Calculated properties

According to HSE06 hybrid DFT, sodium vanadium oxide (Na2VO3) (space group C2/m) has a computed band-gap energy of 2.97 eV.